## (001)-oriented Si with an otherwise H-saturated 2×1 surface reconstruction, reaction GeH3C4H9(g) → GeH2C4H9* + H* (dissociative adsorption) at the two atoms of one dimer (bare Si and bare Si), periodic cell with a 2.36 nm² cross section
r²SCAN+rVV10 results
length of the new Ge-Si bond in the product: 2.39 Å
length of the new H-Si bond in the product: 1.49 Å